First-principles data

Within r²SCAN, NbRuCuSn (F-43m) is found to have a valence-band separation Ev1 − Ev2 of 0.00 eV.
orthorhombic Sr₃Sn₂S₇ (Pbam) was studied in r²SCAN, where its valence-band separation Ev1 − Ev2 equals 0.00 eV.
Al4GeS7 (Pmn21) was studied in r²SCAN, where its valence-band separation Ev1 − Ev2 equals 0.00 eV.
Within r2SCAN+rVV10, triclinic C₁₄H₁₄Sn (P1̄) is found to have a valence-band separation Ev1 − Ev2 of 0.21 eV.
monoclinic Ag₆SeS₂ (C2/m) was studied in r²SCAN, where its valence-band separation Ev1 − Ev2 equals 0.14 eV.
Within r2SCAN+rVV10, C14H18N4O2S2Si (C2) is found to have a valence-band separation Ev1 − Ev2 of 0.25 eV.
Li2LaIO6 (R-3) was studied in r²SCAN, where its valence-band separation Ev1 − Ev2 equals 0.00 eV.
Within r2SCAN+rVV10, C21H14F2O2 (P-1) is found to have a valence-band separation Ev1 − Ev2 of 0.08 eV.
Within r²SCAN, monoclinic Li₁₅(NH)₇(NH₂) (Pc) is found to have a valence-band separation Ev1 − Ev2 of 0.00 eV.
Within r2SCAN+rVV10, trigonal Rb₃Pb₂SnCl₉ (P3̄m1) is found to have a valence-band separation Ev1 − Ev2 of 2.66 eV.
monoclinic C₁₄H₁₂Fe₂N₂O₆ (P2₁/c) was studied in r2SCAN+rVV10, where its valence-band separation Ev1 − Ev2 equals 0.00 eV.
Within r2SCAN+rVV10, Tl3BiCl6 (P42/m) is found to have a valence-band separation Ev1 − Ev2 of 0.27 eV.